Task: estimate the r2SCAN meta-GGA result for sodium on the hafnium site (Na_Hf) in monoclinic HfO2 in P2_1/c (net spin 3 μB at charge +2 and 2 μB at charge +1) (remark: the spin is unsure; the same atoms are lower as another defect; one charge would lose its carrier to a band; the host also self-traps holes; such energies were too low in their lab check).
Answer: vertical photoionization energy (hole release from charge +2) 0.72 eV